| Compound | Symmetry | System | Theory | Result |
|---|---|---|---|---|
| cristobalite-like GeSe<sub>2</sub> | I-42d | germanium-site ruthenium (Ru<sub>Ge</sub>) | r2SCAN+rVV10 | QTAIM charge of the Ru atom with the defect in the +1 charge state 0.52 e; QTAIM charge of the Ru atom with the defect in the 0 charge state 0.48 e; QTAIM charge of the Ru atom with the defect in the -1 charge state 0.46 e; QTAIM charge of the Ru atom with the defect in the -3 charge state 0.48 e |
| rhombohedral LaAlO3 | R-3c | interstitial Ru | r2SCAN | QTAIM charge of the Ru atom with the defect in the 0 charge state 0.31 e |
| ordered GeSe<sub>0.25</sub>S<sub>0.75</sub> | P-1 | germanium-site ruthenium (Ru<sub>Ge</sub>), ordered compound, not a random alloy, Wyckoff site 2i, 3 × S at d<sub>avg</sub> = 2.44 Å | r2SCAN+rVV10 | QTAIM charge of the Ru atom with the defect in the 0 charge state 0.47 e; QTAIM charge of the Ru atom with the defect in the -1 charge state 0.34 e |
| ordered Mg<sub>0.5</sub>Zn<sub>0.5</sub>Se | P-4m2 | zinc-site ruthenium (Ru<sub>Zn</sub>), alloy with an ordered atomic arrangement | r2SCAN+rVV10 | QTAIM charge of the Ru atom with the defect in the +2 charge state 0.59 e; QTAIM charge of the Ru atom with the defect in the +1 charge state 0.58 e; QTAIM charge of the Ru atom with the defect in the 0 charge state 0.65 e; QTAIM charge of the Ru atom with the defect in the -1 charge state 0.35 e |